Simulation summary

* MoP (Pnma): r2SCAN density of states within about 0.2 eV of the Fermi level 0.472 states/eV per atom
* Ta$_{2}$PtTi$_{3}$ (#166): HSE06 density of states within about 0.2 eV of the Fermi level 0.348 states/eV per atom
* Y$_{2}$ZrIn$_{2}$ (#71): LDA density of states within about 0.2 eV of the Fermi level 1.120 states/eV per atom
* Si$_{2}$CGe (#160): PBEsol+D3(BJ) density of states within about 0.2 eV of the Fermi level 0.162 states/eV per atom
* LaCo$_{2}$Al$_{2}$B (#123): r2SCAN density of states within about 0.2 eV of the Fermi level 0.440 states/eV per atom, spin polarisation near the Fermi level 19.14 %, largest spin moment on one atom 0.809 μB
* Ba2ScZrO6 (Fm-3m): PBEsol density of states within about 0.2 eV of the Fermi level 0.718 states/eV per atom, shear modulus (Hill average) 77.27 GPa, Young's modulus (Hill average) 196.1 GPa, Poisson's ratio (Hill average) 0.269, longitudinal speed of sound in a polycrystal 6.481 km/s, transverse speed of sound in a polycrystal 3.645 km/s
* VIr$_{2}$Ga (#225): r2SCAN (remark: doubtful) density of states within about 0.2 eV of the Fermi level 0.919 states/eV per atom
* PtZrSe$_{3}$Te (#156), cell parameters taken from HfZrSe$_{3}$Te: rVV10 density of states within about 0.2 eV of the Fermi level 0.165 states/eV per atom
* AuCoP (#216): HSE12s density of states within about 0.2 eV of the Fermi level 0.348 states/eV per atom, spin polarisation near the Fermi level -6.16 %, largest spin moment on one atom 2.022 μB
* SrTl$_{2}$Sb$_{2}$ (#166): LDA (VWN) density of states within about 0.2 eV of the Fermi level 0.171 states/eV per atom
* MgZr$_{2}$Rh (#99), uniaxially strained by +1.5% along [110]: HSE06 density of states within about 0.2 eV of the Fermi level 0.378 states/eV per atom, mean Fermi velocity 4.904 10⁵ m/s, energy relative to the unstrained cell 1.909 meV/atom, uniaxial stress, positive in tension 1.951 GPa
* YZrBi (#129): OFR2 density of states within about 0.2 eV of the Fermi level 0.844 states/eV per atom
* BaAu$_{2}$Sb$_{2}$ (#11): optB86b-vdW density of states within about 0.2 eV of the Fermi level 0.349 states/eV per atom
* TiMoC (#166): r2SCAN density of states within about 0.2 eV of the Fermi level 0.814 states/eV per atom, Drude plasma energy (mean over directions) 3.361 eV, Drude plasma energy (in the basal plane) 3.751 eV, Drude plasma energy (along c) 2.398 eV, resistivity times mean free path, ρλ (mean over directions) 12.76 10⁻¹⁶ Ω m², resistivity times mean free path, ρλ (in the basal plane) 10.62 10⁻¹⁶ Ω m²
* In$_{5}$PAs$_{2}$Sb$_{2}$ (#160): rev-vdW-DF2 density of states within about 0.2 eV of the Fermi level 0.046 states/eV per atom
* MgY$_{2}$ (#123): LDA density of states within about 0.2 eV of the Fermi level 1.262 states/eV per atom
* Sc$_{4}$Te$_{3}$ (#166): LDA density of states within about 0.2 eV of the Fermi level 0.823 states/eV per atom
* Ni$_{6}$SiAs (#123): r2SCAN+rVV10 (remark: doubtful: the average over energy may be far from the value at the Fermi level itself, and can even change the other way) density of states within about 0.2 eV of the Fermi level 0.581 states/eV per atom
* V$_{2}$Al$_{3}$ (#83): r2SCAN density of states within about 0.2 eV of the Fermi level 0.612 states/eV per atom
* Hf2TiZrN4 (P2/m): optB86b-vdW density of states within about 0.2 eV of the Fermi level 0.371 states/eV per atom
* RuCu$_{4}$Al$_{3}$ (#156): r2SCAN density of states within about 0.2 eV of the Fermi level 0.435 states/eV per atom
* Hf3SSe2Te3 (P3m1), -3% biaxial strain in the (0001) plane: MN12-SX density of states within about 0.2 eV of the Fermi level 0.135 states/eV per atom
* AgAu$_{2}$Al (#8), cell parameters taken from MgAu$_{2}$Al: HSE06 density of states within about 0.2 eV of the Fermi level 0.259 states/eV per atom, mean Fermi velocity 11.20 10⁵ m/s
* AuSO4 (I-4): HSE06 density of states within about 0.2 eV of the Fermi level 0.574 states/eV per atom